First-principles data

Within rev-vdW-DF2, a neutral In antisite on the Mg site in MgZrInC in P-6m2 (32-atom supercell) is found to have a density of states within about 0.4 eV of the Fermi energy of 0.267 states/eV per atom.